Computed values

Task: estimate the r2SCAN result for Zn4Ta2O9 (space group C2/c).
Answer: density 7.24 g/cm³, E_hull (compound itself excluded from the hull) 19 meV/atom and cohesive energy Ec 5.47 eV per atom

Task: estimate the HSE06 without spin-orbit coupling, at 300 K result for ZnAl₂As₂Te (space group Cmc2₁) (carriers: holes).
Answer: non-SOC HSE06 hole DOS mass 0.75 m0